First-principles data

When the gas-phase dissociation Zr(allyl)Cl3 → Zr(allyl)Cl2 + Cl is calculated with PBE0-D3(BJ)//ωB97X-D3(BJ) (remark: not checked against measurements), the bond strength (BDE, 0 K) is 4.36 eV. When monolayer MoTe₂ with an adsorbed Cu_3 cluster (lowest-energy isomer identified, without surface reaction) is calculated with r²SCAN+rVV10 (remark: this method missed its lab check), the E_b/n relative to isolated adatoms (positive = attractive) is 0.48 eV, the detachment energy of one atom to an isolated adatom is 0.91 eV, the energy per atom above the bulk-metal reference is 1.90 eV and the energy released per atom on forming the adsorbed cluster from free gas-phase atoms (positive if exothermic) is 2.24 eV. We ran r²SCAN+rVV10 on a free-standing Hf₀.₅Zr₀.₅O₂ slab (parent phase: monoclinic P21/c, orientation: (100), cation layers: 6) (27 Å² in-plane cell with alternate Hf and Zr layers, 1 O replaced by 1 × 2 F at each of the two surfaces) (remark: the same calculation in HSE06 missed its lab check; the k-mesh can miss a band edge) and found that its ionisation energy from the bulk band edge (face with the higher vacuum level) is 9.09 eV and its bulk-referenced ionization potential on the side with the lower vacuum level is 8.98 eV. When the reaction Pt(CH2CHCH2)* → Pt(CH2CHCH)* + H* on Pt(111) is calculated with r²SCAN+rVV10//rev-vdW-DF2 (remark: this method puts whole depositions too far uphill), the reaction energy for separately adsorbed reactants and products is 0.10 eV. We ran PBE0-D3(BJ)//ωB97X-D3(BJ) on the gas-phase dissociative electron attachment e⁻ + phenol → Ph⁻ + OH (remark: not checked against measurements) and found that its reaction threshold energy from thermochemistry at 0 K is 3.76 eV. We ran optB88-vdW//rev-vdW-DF2 on the Al(CH₃)₂Br adsorbate on Mo(111) (remark: the same calculation in rev-vdW-DF2 missed its lab check) and found that its adsorbate binding energy (negative = attractive) is -3.23 eV and its formation energy relative to Al(s), HBr(g), CH₄(g) and H₂(g) is -3.29 eV. We ran HSE06 band edges on the r²SCAN+rVV10 line-up on a wurtzite-type AlN(0001) capacitor with C-terminated TiC(111) electrodes at zero bias (sharp-interface monodomain model, 8 cation planes, TiC (NaCl prototype, Fm-3m) strained to the film's in-plane cell) (remark: this method missed its lab check) and found that its electron barrier height for polarization directed away from the interface is 1.45 eV, its Schottky barrier for electrons Φ_Bn (P toward the contact) is 4.17 eV, its hole SBH at the interface on the tail side of the polarization vector is 4.28 eV and its Φ_p (P pointing toward the interface) is 1.57 eV. When polar orthorhombic (Pca21) HfO2 with Zr on 50% of the cation sites, with the dopants filling adjacent cation planes in turn, normal to the polar phase's a axis (stress-free, Hf16Zr16O64 cell, uniform polarization reversal with the polar and spacer layers swapping roles) is calculated with r²SCAN+rVV10 (remark: not checked against measurements), the energy of the switched state relative to the initial state, with the dopant sites unchanged is 0.0 meV per formula unit and the spontaneous polarization P_s (half the switched charge along c) is 53.9 μC/cm2. We ran ωB97M-V//ωB97X-D3(BJ) on the gas-phase dissociation TiFCl⁻ → TiCl + F⁻ (remark: not checked against measurements; a ground state's spin is unsure) and found that its dissociation energy at 0 K is 4.27 eV. When the aqueous reaction Si(OH)2(OSiH3)(C(CH3)3) + H2O → Si(OH)3(C(CH3)3) + SiH3(OH) (undissociated molecules at 1 mol/L in pure water, no explicit solvent) is calculated with PBE0-D3(BJ)/SMD//B3LYP-D4 (remark: checked against only a few measurements), the ΔG of reaction (25 °C) is 6.8 kJ/mol. We ran LAK ΔSCF on r²SCAN geometries on an O atom (neighbours Zn at 1.99 Å (which has 3 O), Zn at 2.05 Å (3 O), In at 2.16 Å (5 O), In at 2.17 Å (5 O); 2.8 Å from the defect) at an O vacancy (charge 0; the missing O was bonded to 1 In and 3 Zn; nearest metals Zn at 1.6 Å, In at 1.6 Å, Zn at 2.3 Å, Zn at 3.0 Å and Zn at 3.1 Å) in amorphous InGaZnO4 of low density (4.75 g/cm³) (remark: not checked against measurements; a learned potential made the glass; includes a lasting rearrangement of the glass) and found that its O 1s XPS binding energy shift vs. the mean over O atoms in the defect-free film is 0.09 eV. When an isolated Ti⁰–Hg⁰ atom pair (lowest state found, referenced to the free atoms) is calculated with scalar-relativistic ωB97M-V (remark: not checked against measurements), the energy relative to the separated atoms at R = 1.3 Å is 49.70 eV, the energy relative to the separated atoms at R = 1.4 Å is 34.10 eV, the energy relative to the separated atoms at R = 1.5 Å is 23.81 eV, the energy relative to the separated atoms at R = 1.6 Å is 16.52 eV, the energy relative to the separated atoms at R = 1.8 Å is 7.966 eV and the energy relative to the separated atoms at R = 2 Å is 3.793 eV. When an O atom (bonded to 4 In; 3.62 Å from the defect) at an O vacancy (charge +2; the missing O was bonded to 3 In and 1 Ga; nearest metals In at 2.2 Å, Ga at 2.3 Å, In at 2.3 Å, In at 2.8 Å and Ga at 3.1 Å) in amorphous In-Ga oxide (In:Ga = 3:1) is calculated with HSE06 on r²SCAN geometries (remark: such values missed their lab check; a learned potential made the glass; the sign means little, as η is near 1), the nuclear quadrupole coupling constant C_Q of ¹⁷O is -2.26 MHz. We ran DFT-r2SCAN on NiAl (CsCl structure) Σ3 (112)[11̄0] STGB containing interstitial C (number of solute atoms per unit GB area = 1.24 nm⁻²) (remark: not checked against measurements) and found that its most-stable-site segregation energy, bulk NiAl same-site reference, negative when bound is -1.19 eV. We ran r²SCAN with half a core hole on an O atom (neighbours Ga at 1.82 Å (which has 4 O), Zn at 2.01 Å (5 O), In at 2.03 Å (5 O)) in amorphous mixed oxide of indium, gallium and zinc in the atomic proportions 4:2:3 (defect-free quenched configuration #4, spectral broadening 1 eV, measured ZnO peak used as the energy calibration standard) (remark: such values missed their lab check; a learned potential made the glass) and found that its rising-edge energy at 0.25 Mb in the O K-edge absorption spectrum is 531.57 eV, its intensity-weighted mean energy of the O K-edge absorption (528–548 eV) is 538.93 eV, its position of the 1st of 2 absorption peaks at the O K edge is 535.0 eV and its absorption peak position E_peak at the O K edge (peak 2 of 2) is 543.3 eV. When an O atom (of a hydroxyl; neighbours Ga at 1.98 Å (which has 5 O), Ga at 2.24 Å (5 O), In at 2.27 Å (6 O); H at 0.973 Å; 0.97 Å from the defect) at interstitial H (charge -1; as a hydroxyl; nearest metals Ga at 2.5 Å, In at 2.5 Å, Ga at 2.5 Å, Ga at 2.8 Å and In at 2.9 Å) in amorphous indium-gallium oxide (1:5 In:Ga) is calculated with r²SCAN ΔSCF (remark: a learned potential made the glass; metals trap two of the electrons, and in HSE06 such forms are almost never as stable as charge +1; without the cell's charged background, about 0.2 eV higher per unit of positive charge), the O 1s XPS binding energy shift vs. the mean over O atoms in the defect-free film is 1.32 eV. We ran PBEsol + Boltzmann transport with a constant mean free path on RhLaGe₃ (I4mm, #107) (at the r2SCAN equilibrium geometry) (remark: the same calculation in r2SCAN missed its lab check) and found that its weak-field ordinary Hall coefficient at 295 K with the magnetic field along the a axis is 1.04 ×10⁻¹⁰ m³/C, its low-field ordinary R_H (295 K, H ∥ c) is 4.14 ×10⁻¹⁰ m³/C and its ordinary ⟨R_H⟩ (295 K, B → 0, orientation average) is 2.08 ×10⁻¹⁰ m³/C. We ran ωB97M-V//r²SCAN+rVV10 on the reaction CCTBA → Co2(CO)5(C6H10)* + CO (CCTBA = dicobalt hexacarbonyl tert-butylacetylene) on amorphous SiO2 with 4.1 OH per nm² (1.45 nm² cell) (remark: r2SCAN+rVV10 missed its lab check on barriers; a lower path may exist; its electronic state is in doubt; one patch of a glass that a learned potential made; the saddle may be that of another motion; the slab has a lower form) and found that its activation energy E_a referenced to the adsorbed state is 1.53 eV and its E_TS relative to the separated reactants is 0.37 eV. When scandium-doped ZrO₂ in the polar Pca2_1 phase, Sc on 6.25% of cation sites with compensating V_O on 1.56% of O sites ((111)-oriented film, ε = -3% (biaxial), one Zr₃₀Sc₂O₆₃ special quasirandom structure, monodomain, x1 along the long cell axis, x3 along P referenced to fluorite) is calculated with r²SCAN+rVV10 (remark: not checked against measurements), the piezoelectric stress coefficient e33 is -2.47 C m⁻², the piezoelectric stress coefficient e31 is -0.61 C m⁻², the piezoelectric stress coefficient e32 is -2.20 C m⁻², the piezoelectric stress coefficient e15 is -0.04 C m⁻² and the piezoelectric stress coefficient e24 is 0.80 C m⁻². When Ru(CH₃C(CH₂)C(CH₂)CH₂) on the Al-terminated RuAl(100) surface is calculated with rev-vdW-DF2 (remark: this method missed its lab check), the E_form (ref. Ru(s), CH₄(g), H₂(g)) is 5.26 eV. We ran detailed balance with unit sticking on RPBE//rev-vdW-DF2 on MoF₆ on the Mo/Si-terminated (110) surface of tetragonal MoSi₂ (remark: the same calculation in rev-vdW-DF2 missed its lab check on binding energies) and found that its log10 of the thermal desorption rate constant k_des in s⁻¹ at 200 °C is 3.9, its log10 of the thermal desorption rate constant k_des in s⁻¹ at 300 °C is 5.8 and its log10 of the thermal desorption rate constant k_des in s⁻¹ at 400 °C is 7.1. When the gas-phase oxidative addition CoCp(CO) + HCl → CoHCpCl(CO) is calculated with collision-limit rate theory on PBE0-D3(BJ)//ωB97X-D3(BJ) (remark: the same calculation in ωB97M-V missed its lab check on rates; no saddle was found, and the real rate may be far lower; a species has a lower, rearranged form; one step's saddle wasn't found in DFT; needs a change of spin, so may be far slower; may be far slower at low pressure), the upper-bound log10 k_inf (singlet pathway, T = 100 °C, k_inf in cm3 molecule-1 s-1) is -9.5, the upper-bound log10 k_inf (singlet pathway, T = 200 °C, k_inf in cm3 molecule-1 s-1) is -10.1, the upper-bound log10 k_inf (singlet pathway, T = 300 °C, k_inf in cm3 molecule-1 s-1) is -10.6 and the upper-bound log10 k_inf (singlet pathway, T = 400 °C, k_inf in cm3 molecule-1 s-1) is -11.0. We ran HSE06 (partly with r²SCAN force constants) + T-matrix and Boltzmann transport on Ge_P in zinc-blende boron monophosphide (F4̄3m, #216) (charge state -1, free-carrier scattering neglected, defect concentration 1 × 10²⁰ cm⁻³) (remark: the same calculation in r2SCAN missed its lab check on dopants that give free carriers) and found that its κ_lat(200 K) is 352 W/(m K), its κ_lat(400 K) is 159 W/(m K) and its κ_lat(600 K) is 111 W/(m K). We ran rev-vdW-DF2//r²SCAN+rVV10 on trisilylamine adsorbed on bare monoclinic ZrO2(-111) (molecularly adsorbed at 0.75 per nm²) (remark: not checked against measurements; at best metastable, as a reacted form is lower in r2SCAN+rVV10) and found that its electronic adsorption energy ΔE_ads, exothermic negative is -1.26 eV.